According to PBEsol, YbTaO4 in I41/amd has a K0 of 149 GPa.